the 2nd TS for Si-O cleavage with HF2⁻(aq) as the etching species and the Si(OSiH3)(OH)2-OSiH3 cluster standing in for SiO2 (no further explicit waters, etchant at 1 mol/L, associative path; at this point: Si-O breaks and H transfer) was studied in B3LYP-D4/C-PCM, where its Si-O bond distance (bond to the leaving group) equals 2.175 Å and its imaginary-mode frequency νi (magnitude) equals 147 cm⁻¹.